formula	system	theory	remark	highest harmonic wavenumber of the defect's atoms, with the host held [cm-1]	Bader charge of that N [e]
nitrogen incorporated in place of oxygen in an amorphous InGaZnO4 network quenched at 270 kelvin per picosecond	charge -1, as a nitride ion, with N bonded to Ga at 1.91 Å, Zn at 1.99 Å, Zn at 2.01 Å, Zn at 2.02 Å, Zn at 2.19 Å	DFT (r2SCAN)	a learned potential made the glass	633	-1.58